First-principles data

We ran ωB97X-D3(BJ) on gaseous Pt(allyl)2 (name: bis(allyl)platinum) and found that its shortest Pt-C distance (center to ligand) is 2.114 Å, its longest Pt-C distance (center to ligand) is 2.156 Å and its allyl-Pt-allyl angle is 178 degrees.

When gaseous Pt(iPrCp)2 is calculated with PBE0-D3(BJ), the shortest Pt-C distance (centre to ligand) is 2.098 Å, the longest Pt-C distance (centre to ligand) is 2.795 Å, the intrinsic atomic orbital charge on the central Pt is 0.62 e and the Bader charge on the central Pt is 0.28 e.

We ran ωB97X-D3(BJ) on gaseous PtMe3(OH)⁺ (doublet, rearranged, cation of: hydroxotrimethylplatinum) and found that its shortest Pt-C distance is 2.025 Å and its Pt-O distance is 1.847 Å.

We ran ωB97X-D3(BJ) on gaseous Pt(C2H4)(CO)2 (name: dicarbonyl(ethylene)platinum) and found that its shortest Pt-C distance (center to ligand) is 1.938 Å, its longest Pt-C distance (center to ligand) is 2.127 Å, its C-Pt-C angle is 109 degrees, its smallest C-Pt-C2H4 angle is 125 degrees and its largest C-Pt-C2H4 angle is 126 degrees.